[LAK] Zr₂PdNi₃In₂ in P-4m2 (remark: doubtful: it includes the strain energy of another functional's geometry): energy of formation = -0.38 eV/atom